DFT results

r²SCAN predicts that TlScS2 in R-3m has an electron band mass of 0.81 m₀. r2SCAN+rVV10 gives K2SrCd2S4 in C2/m, no. 12 an electron band mass of 0.32 m₀. r²SCAN gives Na3WH8 in I-42m, no. 121 an electron band mass of 9.90 m₀. r2SCAN+rVV10 gives CsEuBr3 (cesium europium bromide) in Pnma, no. 62 an electron band mass of 0.37 m₀. r2SCAN+rVV10 gives Tl2SeBr2Cl4 in I4/mmm, no. 139 an electron band mass of 0.48 m₀. r2SCAN+rVV10 predicts that CsTl2IF2 in P21/m, no. 11 has an electron band mass of 0.78 m₀. r²SCAN predicts that Pb2Ir2O7 in Fd-3m has an electron band mass of 2.60 m₀. r2SCAN+rVV10 gives C16H13N3O2 in P-1, no. 2 an electron band mass of 15.00 m₀. r²SCAN predicts that SrSiF6 (strontium fluorosilicate) in R-3m, no. 166 has an electron band mass of 0.52 m₀. r2SCAN+U+rVV10 predicts that Cr3SeBr7 in P3m1 has an electron band mass of 1.30 m₀. r²SCAN predicts that BaSrHfSnO6 in F-43m, no. 216 has an electron band mass of 0.38 m₀. r2SCAN+U+rVV10 gives K3MoCl6 in P21/c an electron band mass of 8.70 m₀.